DFT results

α-Ga2O3 (R-3c) with Ta at 6.25% of the Ga positions and a dopant density of 2.6 × 10²¹ /cm³, periodically repeated neutral dopants, lattice constants fixed at the undoped r2SCAN values, no SOC | TASK on r²SCAN geometries (remark: not checked against measurements; dopant states pin the Fermi level, so the carrier count is an estimate) | centroid of the second-lowest majority-spin Ta d band in the conduction band, measured from the valence band maximum 6.37 eV | bottom of the second-lowest majority-spin Ta d level in the conduction band above the valence band edge 6.24 eV | upper edge of the second-lowest majority-spin Ta d resonance in the conduction band relative to the VBM 6.49 eV | filling of the second-lowest majority-spin Ta d level in the conduction band 0.0 % | second-lowest majority-spin Ta d conduction-band level weight on Ta 73 %
C2/m β-Ga2O3 with 2.5% Ta substitution on the Ga sublattice (9.5×10²⁰ dopants/cm³), r2SCAN cell dimensions of the dopant-free crystal, periodic neutral dopants on 6-coordinate sites with O ligands, local point group m, spin-orbit effects excluded | DFT-r2SCAN (remark: not checked against measurements) | centroid of the second-lowest majority-spin Ta d band in the conduction band, measured from the valence band maximum 4.68 eV | bottom of the second-lowest majority-spin Ta d level in the conduction band above the valence band edge 4.56 eV | upper edge of the second-lowest majority-spin Ta d resonance in the conduction band relative to the VBM 4.93 eV | filling of the second-lowest majority-spin Ta d level in the conduction band 0.0 % | second-lowest majority-spin Ta d conduction-band level weight on Ta 69 %